Simulation summary

PBEsol on HSE06 geometries predicts that Ti-site Mo in rutile titanium dioxide (space group P42/mnm) (charge 0, spin 1, about C2h symmetry, nucleus: O with 3 Ti at 1.94 to 1.97 Å, 5.44 Å from the atom with the most spin, mean of 2 alike) has an isotropic ¹⁷O HFCC of -1.10 MHz, a ¹⁷O anisotropic hfi parameter (A∥ − a)/2 of 0.04 MHz, an eQV_zz/h at the ¹⁷O nucleus of 0.97 MHz and a ∫(ρ↑ − ρ↓) dV over the atom's Voronoi cell of 0.000 electrons. r2SCAN gives the N-P pair (interstitial N and P on Mo's site) in Mo (space group Im-3m) (108-site supercell, 3.52 Å apart, sharing 2 host neighbours, N beside 6 Mo) a displacement of P from the ideal lattice site of 0.10 angstrom. rev-vdW-DF2 predicts that SiH(NMe2)3 adsorbed on W(110), with half a layer of O in threefold hollows (2×1) (non-dissociative adsorption, θ = 0.88 nm⁻²) (remark: at best metastable, as a reacted form is lower in r2SCAN+rVV10) has a shortest N(adsorbate)-W(surface) bond length of 2.30 angstrom. r2SCAN gives Cu on Zr's site in monoclinic ZrO2 (space group P21/c) (charge -1, atom: O with 3 Zr at 2.04 to 2.18 Å, 3.1 Å from the defect) (remark: the ground state's spin is unsure) a ground-state Bader charge of O of -1.31 e and a Δq_Bader(O) relative to the pristine bulk of 0.05 e. rev-vdW-DF2 predicts that the dissociation of adsorbed SiCl2OCH3 into adsorbed SiClOCH3 and adsorbed Cl on the Si-terminated (021) surface of ZrSi2 (c < a < b setting) (remark: this method missed its lab check) has an activation energy from the adsorbed reactant of 0.78 eV. r2SCAN with semicore states predicts that an O atom (bonded to 4 In at 2.09 to 2.36 Å) in indium gallium oxide (amorphous, 3 In per 1 Ga) (melt-quench model no. 8, without defects) (remark: such values missed their lab check; a learned potential made the glass) has a ¹⁷O quadrupolar coupling constant C_Q of -2.29 MHz. r2SCAN+rVV10 predicts that the ligand transfer F* + SiCl4 → Cl* + SiFCl3, which hands Cl to the added Zr atom (originally bonded to 6 F; already with 2 Cl in place of as many F) on β-ZrF4(100) with one added ZrF4 unit (1.54 nm² supercell) (remark: not checked against measurements) has a pre-reaction adsorption energy, negative for a bound state of -0.60 eV, an energy of the adsorbed product state with respect to the separated reactants of -0.15 eV and an energy of the separated products relative to the separated reactants, in the most stable surface configuration found of -0.25 eV. B3LYP-D4/C-PCM predicts that the second saddle point along the path for aqueous-phase Si–N cleavage by OH⁻ in a Si(NH2)2(OH)–NHSiH3 cluster representing silicon nitride (6 further explicit waters, etchant at 1 mol/L, associative path; at this point: H transfer) has a length of the Si–N bond to the leaving group of 1.769 angstrom and an imaginary frequency magnitude of 788 cm-1. HISS predicts that a Si dangling bond with N_3 back-bonding and an added S, near the SiO2-on-Si3N4 interface (6.8 Å into the a-Si3N4 from interface 1) (remark: one site in one model; a metastable level in HSE06; a lower structure may be missing; the passivant also bonds to other atoms; the same calculation in HSE06 missed its lab check) has a (-1/-2) charge transition level above the a-Si3N4 VBM of 4.15 eV and a (-2/-3) charge transition level above the a-Si3N4 VBM of 3.14 eV. DD-PBE0 on HSE06 geometries gives Ge-site Cu in rutile germanium dioxide (space group P42/mnm) (charge -2, spin 1/2, about C2h symmetry, nucleus: O with 2 Ge at 1.80 to 1.81 Å and 1 Cu at 2.00 Å, 2.0 Å from the atom with the most spin, mean of 2 alike) an isotropic ¹⁷O HFCC of -30.3 MHz, a ¹⁷O anisotropic hfi parameter (A∥ − a)/2 of -6.58 MHz and a ∫(ρ↑ − ρ↓) dV over the atom's Voronoi cell of 0.032 electrons. rev-vdW-DF2 gives Al(CH3CH(CH2)CH3)F* → AlF* + CH3CH(CH2)CH3* on the Al-terminated Ni2Al3(10-11) surface (remark: this method missed its lab check) an activation energy from the adsorbed reactant of 0.70 eV. r2SCAN + defect scattering theory predicts that the rearranged defect that replaces one Al with C in cubic platinum dialuminide (space group Fm-3m) (remark: not checked against measurements; less reliable, as a host atom has left its site) has a dρ_0/dc (c → 0) of 14.8 μΩ cm per at.%.